subsurface O_i at the Si-terminated C49-TiSi$_{2}$(021) surface, axes a < c < b, the most weakly bound atom of an adsorbed layer of 9.8 O atoms/nm² (8 per cell), with the others left on the surface, most stable site up to 2.37 Å deep by BEEF-vdW on rescaled rev-vdW-DF2 geometries (remark: the same calculation in rev-vdW-DF2 missed its lab check on pure metals; the real surface would probably be partly covered by its own adatoms; the layer reconstructs the surface, and other reconstructions may be lower; a whole plane shifted sideways, so it may depend on the slab's size; metastable, as a structure with another adatom moved lies over 1 eV lower) => energy relative to adsorbed O 0.66 eV
atomic oxygen occupying a subsurface interstice of silicon/titanium-terminated TiSi(210), axes b < c < a, the most weakly bound atom of an adsorbed layer of 10.3 O atoms/nm² (10 per cell), with the others left on the surface, most stable site up to 2.15 Å deep by BEEF-vdW on rescaled rev-vdW-DF2 geometries (remark: the same calculation in rev-vdW-DF2 missed its lab check on pure metals) => energy relative to adsorbed O -0.28 eV
interstitial oxygen just below the silicon-terminated (021) surface of ZrSi$_{2}$, axes c < a < b, the most weakly bound atom of an adsorbed layer of 4.9 O atoms/nm² (3 per cell), with the others left on the surface, most stable site up to 2.58 Å deep by r2SCAN+rVV10 on rescaled rev-vdW-DF2 geometries (remark: the same calculation in rev-vdW-DF2 missed its lab check on pure metals) => energy relative to adsorbed O 1.04 eV